{"formula": "Ag1 Br3", "sg": "#166", "case": "(10-10)-oriented surface, 12.1 Å film", "xc": "r2SCAN-L", "remark": "doubtful: it includes the strain energy of another functional's geometry", "surface energy σ [J m⁻²]": 0.10}
{"formula": "Cd1 Fr1 P1", "sg": "#129", "case": "(100)-oriented surface, 20.2 Å film", "xc": "r2SCAN+SOC", "remark": "doubtful: it includes the strain energy of another functional's geometry", "surface energy σ [J m⁻²]": 0.41}
{"formula": "Ti7Ni6", "sg": "R-3m", "case": "(10-11) surface, 12.3 Å film", "xc": "MEAM (force field)", "surface energy σ [J m⁻²]": 2.67}
{"formula": "Bi1 Cd1 Sb1", "sg": "#156", "case": "(11-20)-oriented surface, 6.4 Å film", "xc": "LDA", "remark": "doubtful: it includes the strain energy of another functional's geometry", "surface energy σ [J m⁻²]": 0.53}